r²SCAN+rVV10 run on 4-layer stack of InSe in AbbA CaaC AccA CaaC stacking, sites lettered from the bottom, anions in capitals (remark: not checked against measurements) finished: ΔV (electrostatic potential averaged over atomic sites, layer 2 − layer 1, counted from the bottom) = 14.9 mV, areal density of electrons transferred upward from layer 1 to layer 2 = -0.42 ×10¹² cm⁻², ΔV (electrostatic potential averaged over atomic sites, layer 3 − layer 2, counted from the bottom) = -1.3 mV, areal density of electrons transferred upward from layer 2 to layer 3 = 0.03 ×10¹² cm⁻², ΔV (electrostatic potential averaged over atomic sites, layer 4 − layer 3, counted from the bottom) = -13.4 mV, areal density of electrons transferred upward from layer 3 to layer 4 = 0.11 ×10¹² cm⁻²
r²SCAN+rVV10 run on 5-layer stack of BN in Ab Ba Ac Ba Ab stacking, sites lettered from the bottom, anions in capitals (remark: not checked against measurements) finished: ΔV (electrostatic potential averaged over atomic sites, layer 2 − layer 1, counted from the bottom) = 27.0 mV, areal density of electrons transferred upward from layer 1 to layer 2 = -0.15 ×10¹² cm⁻², ΔV (electrostatic potential averaged over atomic sites, layer 3 − layer 2, counted from the bottom) = 118.9 mV, areal density of electrons transferred upward from layer 2 to layer 3 = -3.25 ×10¹² cm⁻², ΔV (electrostatic potential averaged over atomic sites, layer 4 − layer 3, counted from the bottom) = -118.9 mV, areal density of electrons transferred upward from layer 3 to layer 4 = 3.25 ×10¹² cm⁻²
r²SCAN+rVV10 run on WS2 (6 layers, stacked AbA BcB CaC AbA BcB CaC), sites lettered from the bottom, anions in capitals (remark: not checked against measurements) finished: ΔV (electrostatic potential averaged over atomic sites, layer 2 − layer 1, counted from the bottom) = -46.4 mV, areal density of electrons transferred upward from layer 1 to layer 2 = 1.64 ×10¹² cm⁻², ΔV (electrostatic potential averaged over atomic sites, layer 3 − layer 2, counted from the bottom) = -54.9 mV, areal density of electrons transferred upward from layer 2 to layer 3 = 1.69 ×10¹² cm⁻², ΔV (electrostatic potential averaged over atomic sites, layer 4 − layer 3, counted from the bottom) = -55.3 mV, areal density of electrons transferred upward from layer 3 to layer 4 = 1.70 ×10¹² cm⁻²
optB86b-vdW run on AbA CaC BcB CbC stacked MoSe2 multilayer (layer number N = 4), sites lettered from the bottom, anions in capitals (remark: not checked against measurements) finished: ΔV (electrostatic potential averaged over atomic sites, layer 2 − layer 1, counted from the bottom) = 60.1 mV, ΔV (electrostatic potential averaged over atomic sites, layer 3 − layer 2, counted from the bottom) = 50.9 mV, ΔV (electrostatic potential averaged over atomic sites, layer 4 − layer 3, counted from the bottom) = -8.3 mV
HSE06 on r²SCAN+rVV10 geometries run on 4-layer stack of H-MoTe2 in AbA BaB AbA BaB stacking, sites lettered from the bottom, anions in capitals (remark: not checked against measurements) finished: ΔV (electrostatic potential averaged over atomic sites, layer 2 − layer 1, counted from the bottom) = 8.3 mV, ΔV (electrostatic potential averaged over atomic sites, layer 3 − layer 2, counted from the bottom) = 0.0 mV, ΔV (electrostatic potential averaged over atomic sites, layer 4 − layer 3, counted from the bottom) = -8.3 mV
DFT-LDA run on 5-layer stack of MoS2 in AbA BcB CaC BcB CbC stacking, sites lettered from the bottom, anions in capitals (remark: not checked against measurements) finished: ΔV (electrostatic potential averaged over atomic sites, layer 2 − layer 1, counted from the bottom) = -68.4 mV, ΔV (electrostatic potential averaged over atomic sites, layer 3 − layer 2, counted from the bottom) = -80.7 mV, ΔV (electrostatic potential averaged over atomic sites, layer 4 − layer 3, counted from the bottom) = 78.1 mV, ΔV (electrostatic potential averaged over atomic sites, layer 5 − layer 4, counted from the bottom) = -13.6 mV
rev-vdW-DF2 run on 4L WSe2 (AbA/BcB/CbC/BaB), sites lettered from the bottom, anions in capitals (remark: not checked against measurements) finished: ΔV (electrostatic potential averaged over atomic sites, layer 2 − layer 1, counted from the bottom) = -42.0 mV, ΔV (electrostatic potential averaged over atomic sites, layer 3 − layer 2, counted from the bottom) = -1.6 mV, ΔV (electrostatic potential averaged over atomic sites, layer 4 − layer 3, counted from the bottom) = -61.2 mV